formula & case & functional & remark & binding energy E$_b$ of one inserted Ca atom [eV] \\
\hline
sapphire (Al$_2$O$_3$) & calcium at an interstitial site (Ca$_{i}$) & DFT-r2SCAN & with the framework broken & -10.53 \\